beryllium-doped wurtzite ZnO (50% of cation sites), 0 GPa, Zn24Be24O48 quasirandom supercell, single configuration, one polar domain
functional: DFT (r2SCAN)
remark: not checked against measurements
piezoelectric stress constant e31: -0.46 C/m2
piezoelectric stress constant e15: -0.23 C/m2
thin-film piezoelectric stress constant e31,f (clamped): -0.69 C/m2

quartz (SiO2) (space group P3_221, No. 154), Os-on-Si substitution, total magnetic moment 2 μB for q = -2 and 3 μB for q = -3
functional: HISS
remark: an unsure charge correction; this method missed its lab check
charge-state transition level (2−/3−) referenced to the VBM: 7.91 eV
charge-state transition level (2−/3−) under the CBM: 1.06 eV

rutile TiO2 with 1 Sn for Ti in 8 formula units, (110) film clamped to the lattice of MoO2, space group Cm, the ideal rutile cell's axes a ≤ b, single domain at 0 K and fixed strain
functional: r2SCAN+rVV10 with PBEsol's Born charges and ε∞
remark: this method missed its lab check; the cell is polar, so this may be a frozen ferroelectric's response; undoped rutile TiO2 comes out much too soft
out-of-plane εr between E = −1 and +1 MV/cm: 71.6
out-of-plane induced polarization at 1 MV/cm: 6.25 μC/cm2
energy density ∫E dP on charging to 1 MV/cm along the surface normal: 3.06 J/cm³

H_i near the a-Al2O3/a-InGaZn4O7 interface, 2.2 Å from interface 1 in a-InGaZn4O7, bonded to 1 O for q = +1 and to 2 Ga for q = -1
functional: HISS
remark: one site in one model; shallow levels aren't counted
stable defect charge from VBM to CBM of amorphous InGaZn4O7: 1 e

NiSi (space group Pnma), randomly placed interstitial N atoms, 12.0 per 100 lattice sites
functional: LDA on PBEsol geometries
remark: a cell changed shape, which a film might not allow
density of states at the Fermi level: 0.34 states/(eV atom)

reaction MeCpH* → (MeCp)* + H* on Rh(111), MeCpH: 1-methylcyclopentadiene
functional: harmonic transition-state theory on RPBE//rev-vdW-DF2
log10 k_fwd (s⁻¹) at 200 °C: 9.9
log10 k_fwd (s⁻¹) at 300 °C: 10.5
log10 k_fwd (s⁻¹) at 400 °C: 10.9
log10 kb (s⁻¹ per site, unit coverages) at 300 °C: 5.1
log10 of the reactive sticking probability at 300 °C: -2.6

splitting of surface-bound SiH2I2 into surface-bound SiH2I and one iodine adatom on the silicon/titanium-terminated (131) face of C54 TiSi2 (a-axis shortest, c-axis longest)
functional: rev-vdW-DF2
remark: this method missed its lab check; it probably has a faster way to split
apparent activation energy relative to the gas-phase reactant: -2.20 eV

reaction 2 Ru(tmm)(CO)3(g) + 7 SiH2Cl2(g) → Ru2Si3(s) + 4 SiCl2(g) + 4 C2H2(g) + 6 CO(g) + 6 H2(g) + 6 HCl(g), tmm: trimethylenemethane
functional: CCSD(T) with measured sublimation enthalpies and rev-vdW-DF2's formation energy of the solid
reaction enthalpy ΔH at T = 298 K: 17.82 eV